Computed values

monoclinic ordered CsBr0.4Cl0.6 (space group C2/m, #12) was studied in r²SCAN+rVV10, where its volume equals 44 Å³ per atom.
Within r2SCAN meta-GGA, Sc6SnS3 (space group P21/m) is found to have a volume of 21 Å³ per atom.
rhombohedral Ba2PtSe (space group R-3m, #166) was studied in r²SCAN+rVV10, where its volume equals 34 Å³ per atom.
orthorhombic N4NpPm2 (space group Pbam, #55) was studied in r2SCAN meta-GGA, where its volume equals 15 Å³ per atom.
Within r2SCAN meta-GGA, rhombohedral Al8Ni6Zn (space group R-3, #148) is found to have a volume of 14 Å³ per atom.
C15H14Cl2 (space group P-1) was studied in r²SCAN+rVV10, where its volume equals 10 Å³ per atom.
Nb6VAl (space group Pm-3) was studied in r2SCAN meta-GGA, where its volume equals 17 Å³ per atom.
Within r2SCAN meta-GGA, monoclinic InPt (space group C2/m, #12) is found to have a volume of 19 Å³ per atom.
Within r²SCAN+rVV10, monoclinic C16H11BrO (space group Pc, #7) is found to have a volume of 10 Å³ per atom.
Within r2SCAN meta-GGA, rhombohedral MgRuY4Zn2 (space group R-3m, #166) is found to have a volume of 23 Å³ per atom.
Within r2SCAN meta-GGA, orthorhombic Al5MgNi6 (space group Immm, #71) is found to have a volume of 12 Å³ per atom.
cubic PPtS (space group P2_13, #198) was studied in r2SCAN meta-GGA, where its volume equals 17 Å³ per atom.